First-principles data

Crystal & Space group & System & Functional & Remark & Result \\
\hline
hexagonal Mg3Zr4(0001) surface & P6_3/m & t_film = 5.0 Å & r²SCAN & - & density of states within about 0.2 eV of the Fermi level 1.130 states/eV per atom \\
orthorhombic LaAuS2 & Pbcm & P incorporated on the S sublattice (5-fold site), 1 out of 16 & r2SCAN0 & doubtful & computed widest gap near the Fermi level 1.464 eV \\